## C8H12ClCu in P-1
r2SCAN+rVV10 results
Cu 3d orbital occupancy per atom: 9.6
mean energy of the filled copper 3d states measured from the valence band edge: -1.29 eV
C 2p orbital occupancy per atom: 3.2
H 1s orbital occupancy per atom: 0.7
mean energy of the filled hydrogen 1s states measured from the valence band edge: -4.90 eV
Cl 3p orbital occupancy per atom: 5.6

## niobium gallium carbide in No. 160
r²SCAN results
Nb 4d orbital occupancy per atom: 4.1
occupied Nb 4d band centre relative to E_F: -3.22 eV
Ga 4s orbital occupancy per atom: 1.1
occupied Ga 4s band centre relative to E_F: -6.43 eV
Ga 4p orbital occupancy per atom: 2.1
occupied Ga 4p band centre relative to E_F: -2.98 eV

## ordered YGe₀.₅Si₀.₅ in No. 38
r²SCAN results
Si 3p orbital occupancy per atom: 2.9
occupied Si 3p band centre relative to E_F: -2.87 eV

## Na₂Mn(CO₃)(PO₄) in No. 11
r2SCAN+U results
O 2p orbital occupancy per atom: 5.0
mean energy of the filled oxygen 2p states measured from the valence band edge: -3.75 eV

## Sr₆Ga₂Bi in No. 71
r²SCAN results
Ga 4s orbital occupancy per atom: 1.6
occupied Ga 4s band centre relative to E_F: -5.62 eV
Ga 4p orbital occupancy per atom: 3.3
occupied Ga 4p band centre relative to E_F: -1.02 eV
Bi 6s orbital occupancy per atom: 1.9
occupied Bi 6s band centre relative to E_F: -10.72 eV

## Ac₂MgCrO₆ in No. 14
r2SCAN+U results
Cr 3d orbital occupancy per atom: 3.9
mean energy of the filled chromium 3d states measured from the valence band edge: -3.09 eV
Ac 6d orbital occupancy per atom: 1.1
mean energy of the filled actinium 6d states measured from the valence band edge: -3.10 eV
Ac 5f orbital occupancy per atom: 0.4
mean energy of the filled actinium 5f states measured from the valence band edge: -2.68 eV

## AuSn₃Te₂ in No. 139
r2SCAN+rVV10 results
Te 5s orbital occupancy per atom: 1.8
occupied Te 5s band centre relative to E_F: -11.60 eV
Te 5p orbital occupancy per atom: 4.2
occupied Te 5p band centre relative to E_F: -3.26 eV

## ReSe₂Cl₁₂ in No. 43
r2SCAN+rVV10 results
Re 5d orbital occupancy per atom: 5.0
mean energy of the filled rhenium 5d states measured from the valence band edge: -2.98 eV
Se 4p orbital occupancy per atom: 3.0
Cl 3p orbital occupancy per atom: 5.2
mean energy of the filled chlorine 3p states measured from the valence band edge: -2.97 eV

## Cs(UO₂)₂(C₂O₄)₂(OH)·H₂O in No. 11
r2SCAN+U results
Cs 5p orbital occupancy per atom: 6.0
mean energy of the filled cesium 5p states measured from the valence band edge: -5.35 eV
U 6d orbital occupancy per atom: 1.7
mean energy of the filled uranium 6d states measured from the valence band edge: -3.50 eV
U 5f orbital occupancy per atom: 2.6
mean energy of the filled uranium 5f states measured from the valence band edge: -1.80 eV

## PuTe2 in P4/nmm
r2SCAN+rVV10 results
Pu 6d orbital occupancy per atom: 2.2
Pu 5f orbital occupancy per atom: 5.4
occupied Pu 5f band centre relative to E_F: -1.21 eV
Te 5s orbital occupancy per atom: 1.7
occupied Te 5s band centre relative to E_F: -11.46 eV
Te 5p orbital occupancy per atom: 4.2

## TaFePd6 in P4/mmm
r²SCAN results
Ta 5d orbital occupancy per atom: 3.6
occupied Ta 5d band centre relative to E_F: -3.70 eV
Fe 3d orbital occupancy per atom: 6.3
occupied Fe 3d band centre relative to E_F: -4.18 eV
Pd 4d orbital occupancy per atom: 9.3
occupied Pd 4d band centre relative to E_F: -3.50 eV

## YNi₄Au in No. 216
r²SCAN results
Y 4d orbital occupancy per atom: 2.5
occupied Y 4d band centre relative to E_F: -2.71 eV
Ni 3d orbital occupancy per atom: 8.9
occupied Ni 3d band centre relative to E_F: -1.58 eV
Au 5d orbital occupancy per atom: 9.6
occupied Au 5d band centre relative to E_F: -4.66 eV